compound & symmetry & system & expt. & method & remark & workfunction [eV] \\
\hline
La2Rh2Zn & C2/c & (001) surface, 11.5 Å film & - & BEEF-vdW & - & 3.64 \\
IrB & - & (11$\bar{2}$0)-cut slab, about 14 Å thick, with ruthenium in place of the outermost iridium & - & r²SCAN & - & 4.81 \\
Ti$_{2}$NbSi$_{6}$ & C222 & (001) surface, t$_{film}$ = 6.6 Å & - & GGA-PBEsol & - & 3.91 \\
TaRu$_{3}$Ge$_{2}$ & P4/mmm & (101) surface, t$_{film}$ = 11.4 Å & - & OFR2 & - & 4.54 \\
HfZrS$_{2}$Se$_{2}$ & - & substitutional Bi impurity at the Se site (site 1 of 4) in a sheet, 1 of 12 replaced & - & r²SCAN & - & 5.48 \\
CaNiAsN & P4/nmm & (100) surface, 7.3 Å film & - & LDA & - & 3.08 \\
Cr$_{4}$ZnC$_{2}$P & P$\bar{6}$m2 & (11$\bar{2}$0) surface, t$_{film}$ = 5.7 Å & - & HISS & doubtful & 4.57 \\
MgZr & - & (001)-cut slab, ~10 Å slab cut parallel to {100} of the cubic parent structure, with Zn occupying the outermost Mg sites & - & EV93 & - & 3.25 \\
RhZn & - & (110)-cut slab, thickness ≈ 10 Å & - & GGA-PBEsol & - & 4.96 \\
Fe$_{5}$CoNi$_{4}$ & P4/m & (101) surface, t$_{film}$ = 8.9 Å & - & HISS & - & 3.66 \\
MoSi$_{2}$ & Pnma & (001) surface, t$_{film}$ = 12.5 Å & MoSi2 (I4/mmm): work function 4.73 eV & BLYP & - & 3.44 \\
Ag$_{3}$Cu$_{7}$ & P4/mmm & (101) surface, t$_{film}$ = 5.6 Å & - & GGA-PBEsol & - & 4.53 \\
Hf$_{5}$AlPb$_{2}$ & I4/mcm & (101) surface, t$_{film}$ = 7.4 Å & - & HSE & - & 3.62 \\
Hf2MnRh & Fm-3m & (110) surface, 4.5 Å film & - & GGA-PBEsol & - & 4.10 \\
Ti$_{2}$MnTe$_{6}$ & - & two-dimensional structure & - & GGA-PBEsol & - & 4.70 \\
TiPd$_{4}$ & I4/m & (001) surface, t$_{film}$ = 7.7 Å & - & LDA & - & 4.83 \\